Calculated properties

We ran DFT (PBEsol) on Ni₈CoFe₃ (Pmmm, orthorhombic) and found that its formation energy is -0.08 eV/atom. We ran DFT (PBEsol) on Nb₃TaCN₃ (R3m, rhombohedral) (remark: doubtful: it includes the strain energy of another functional's geometry) and found that its formation energy is -1.21 eV/atom.